Computed values

At the a calculation of effective masses (r2SCAN on HSE06's structure, without spin-orbit coupling) level, Mg3GaN3 [R3m] shows a ⟨m_h*⟩ of 4.10 m_e, an electron DOS mass of 0.19 m_e, a minimum directional electron effective mass of 0.18 m_e, an electron effective mass in the heaviest direction of 0.21 m_e, a CB to CB+1 separation ΔE at the CBM k-point of 2.76 eV and a m*_DOS,h of 9.26 m_e.